Formula & Space group & System & Method & Remark & Result & measured \\
\hline
Co2Ni3Cu & Cm & - & MACE-MPA-0 (machine-learned potential) & - & polycrystalline shear modulus in the Voigt-Reuss-Hill approximation 84.78 GPa; Young's modulus (Voigt–Reuss–Hill average) 220.4 GPa; ω_max(Γ) of the simulation cell 268.7 cm^-1; energy of mixing ΔE_mix (reference states: Co5Cu and Ni5Cu, both in space group Cm) -8.259 meV atom⁻¹; ν_H 0.300; polycrystalline longitudinal elastic wave velocity v_l 5.770 km/s & - \\
CrB2 & - & (11-20) film, about 7 Å thick, with W for the outermost Cr & DFT-PBEsol & - & theoretical E_gap 0.0 eV & - \\
hexagonal ZrWS4 & No. 187 & - & PBE+D3(BJ) & - & density of electronic states g(E) within roughly 0.4 eV on either side of the Fermi level 0.186 states/eV per atom & - \\
(11-20)-oriented CuPt-ordered InP0.5As0.5 surface & - & 6.3 Å film & DFT-HSE06 & - & ionisation energy 5.4 eV & - \\
(100)-oriented orthorhombic nickel monogermanide surface & No. 62 & 10.6 Å film & DFT-PBEsol & - & vacuum work function 4.7 eV & - \\
(110)-oriented zinc-blende magnesium telluride surface & - & 9.2 Å film & DFT-PBE & - & average nearest-neighbour interatomic distance 2.760 Å; slab thickness between the outermost nuclei 7.310 Å; minimum atomic pair distance r_min 2.748 Å & - \\
rhombohedral CuAl & No. 166 & gallium substitutional on aluminum, 1 in 16 & DFT-PBEsol & - & density of electronic states g(E) within roughly 0.4 eV on either side of the Fermi level 0.316 states/eV per atom & - \\
orthorhombic Pt2Pd3NiSi3 & No. 38 & - & DFT-PBE & - & mean atomic volume 14 Å3/atom & - \\
(001)-oriented orthorhombic MoW2 surface & No. 69 & 13.4 Å film & EAM (force field) & - & surface energy γ 2.7 J/m^2 & - \\
trigonal NbTaN & No. 156 & - & PET-MAD-S 1.6 (machine-learned potential) & - & lowest optical phonon frequency at Γ (imaginary shown as negative) 53.93 cm^-1 & - \\
TaSe2 & - & Cl substituting for Se in a sheet, 4.17% Cl & DFT-PBE & - & density of electronic states g(E) within roughly 0.4 eV on either side of the Fermi level 0.566 states/eV per atom & - \\
gold (Au) & - & thin film exposing the (111) face, about 12 Å thick, with Pt for the outermost Au & DFT-PBE & - & average nearest-neighbour interatomic distance 2.860 Å; distance between the outermost atomic planes 9.267 Å; nearest-neighbour distance from a substitution site to the rest of the slab 2.848 Å & - \\
Mo2As3P & Cm & - & optB88-vdW & doubtful: it includes the strain energy of another functional's geometry & energy of mixing ΔE_mix (reference states: MoP2 and MoAs2, both in space group C2/m) 0.867 meV atom⁻¹ & - \\
Hf2Zr3NbN6 & P2/m & C substituting for N (next to 1 Hf, 1 Nb and 4 Zr), 1 in 12 & DFT-PBE & - & density of electronic states g(E) within roughly 0.4 eV on either side of the Fermi level 0.310 states/eV per atom & - \\
B20 RhGe & P213 & (001) surface, 9.7 Å film & DFT-PBEsol & - & vacuum work function 4.6 eV & - \\
Ga2S3 & R-3 & (11-20) surface, 6.2 Å film & HSE06@PBE & doubtful: the cells may differ in a second way, such as a distortion that only some of them made, so their differences needn't come from the stated change & theoretical min. direct gap 3.293 eV & bulk Ga2S3 (α, monoclinic, Cc): optical gap 3.44 eV \\
cubic sodium tetrathiotantalate (Na3TaS4) & No. 215 & - & DFT-r2SCAN & - & theoretical maximum gap around the Fermi energy 3.615 eV; theoretical ε(lowest unoccupied) − ε(highest occupied) 3.615 eV & - \\
Mg2Ti3O8 & C2/m & (100) surface, 14.6 Å film & DFT-PBEsol & - & electron affinity (EA) 3.3 eV & - \\
FeB-type titanium monosilicide & No. 62 & neutral titanium vacancy, 32-atom cell, Si-rich & DFT (LDA) & doubtful: it includes the strain energy of another functional's geometry & formation energy 2.0 eV & - \\
cubic ordered Mg0.75Cd0.25S & No. 221 & neutral lithium in an interstitial position, 32-atom cell, from the pure elements & DFT-PBE & doubtful & formation energy 0.5 eV & - \\
Ti & - & (0001) film, about 12 Å thick & DFT-PBEsol & - & unit-cell parameter a 2.901 Å; average nearest-neighbour interatomic distance 2.742 Å; distance between the outermost atomic planes 8.940 Å & - \\
trigonal Mg6S5Se & No. 156 & - & HSEsol & - & theoretical maximum gap around the Fermi energy 3.804 eV; theoretical ε(lowest unoccupied) − ε(highest occupied) 3.804 eV & - \\
orthorhombic zirconium cobalt trihydride (ZrCoH3) & No. 63 & - & DFT-PBEsol & - & mean atomic volume 8 Å3/atom & - \\
M'-yttrium orthotantalate & - & neutral tantalum vacancy, 24-atom cell, from the pure elements & AM05 & doubtful: it includes the strain energy of another functional's geometry & formation energy 17.9 eV & - \\